First-principles data

| Crystal | Symmetry | Case | Functional | Remark | Result | experimental value |
|---|---|---|---|---|---|---|
| NbRh | #123 | Co on the Nb site, substituted fraction x = 1/16 | GGA-PBEsol | - | electronic density of states near the Fermi level (within about 0.4 eV) 0.813 states/eV per atom | - |
| HfTa<sub>3</sub>V<sub>8</sub> | #156 | neutral Ta monovacancy (next to 1 Hf, 3 Ta and 12 V), supercell of 36 atoms | GGA-PBEsol | - | electronic density of states near the Fermi level (within about 0.4 eV) 1.220 states/eV per atom | - |
| In<sub>2</sub>SbBi | #122 | neutral In monovacancy, 32 atoms per supercell, pure elements as reference | GGA-PBEsol | doubtful | E<sub>f</sub> 1.52 eV | - |
| TiNb<sub>2</sub>Ge<sub>6</sub> | #21 | (001) facet, 20.3 Å slab | r2SCAN meta-GGA | - | E<sub>surf</sub> 1.95 J/m2 | - |
| MgTiIrAl | F-43m | (110) surface, 17.5 Å film | v2-sregTM | - | work function 4.15 eV | - |
| Ag<sub>3</sub>ZnIn<sub>3</sub> | #194 | (0001) facet, 6.7 Å slab | r²SCAN+D3(BJ)-ATM | - | work function 4.21 eV | - |
| BTO | #20 | Sr on the Ba site (site 1 of 2), substituted fraction x = 1/6 | HSE06 hybrid DFT | - | calculated largest energy gap near the Fermi level 3.544 eV; calculated energy of the lowest unoccupied state relative to the highest occupied state 3.544 eV | BaTiO3 (P4mm): band gap = 3.3 eV (n-type) |
| fct CoPt | - | - | PBEsol+SOC | doubtful: it includes the strain energy of another functional's geometry | ΔH<sub>mix</sub> from the Fm-3m end members Co and Pt -69.32 meV/atom | - |